crystal; symmetry; method; remark; result; measured
scheelite-type MoBaO4; -; revPBE+D3; the highest polar mode's; TO phonon at Γ 793 cm⁻¹; -
B3 AlP; -; r2SCAN-L; -; TO phonon at Γ 437 cm⁻¹; zone-centre TO phonon = 13.2 THz
tetragonal BiOI; -; BLYP; "it relaxed far from the starting structure; the highest polar mode's"; TO phonon at Γ 434 cm⁻¹; -
rock-salt CoO; Fm-3m, cubic; r2SCAN+D3; D3 may have made this false; TO phonon at Γ 335 cm⁻¹; zone-centre TO phonon = 349 cm⁻¹ (infrared)
rock-salt RbCl; Fm-3m, cubic; revTPSS; -; TO phonon at Γ 102 cm⁻¹; zone-centre TO phonon = 120.5 cm⁻¹ (NaCl type, infrared absorption)
rutile-type MnF2; -; revPBE+D3; "D3 may have made this false; the highest polar mode's"; TO phonon at Γ 337 cm⁻¹; -
diamond cubic Si; -; AM05; -; "TO phonon at Γ 509 cm⁻¹; LO phonon at Γ 509 cm⁻¹"; zone-centre TO phonon = 520 cm⁻¹ (bulk, zero pressure, Raman), zone-centre LO phonon = 15.53 THz (diamond)
monoclinic WZnO4; -; PBE0; the highest polar mode's; TO phonon at Γ 888 cm⁻¹; -
ceria (CeO2); -; HSE06+D3; -; TO phonon at Γ 285 cm⁻¹; zone-centre TO phonon = 274 cm⁻¹ (F1u mode)
GdK3F6; P21/c, monoclinic; r2SCAN+D3; the highest polar mode's; TO phonon at Γ 383 cm⁻¹; -
α-Sn; -; r2SCAN+D4; -; "TO phonon at Γ 191 cm⁻¹; LO phonon at Γ 191 cm⁻¹"; zone-centre TO phonon = 6 THz (α (diamond)), zone-centre LO phonon = 200 cm⁻¹ (298 K, semiconducting form)
cubic TiSrO3; -; RPBE; the highest polar mode's; TO phonon at Γ 490 cm⁻¹; -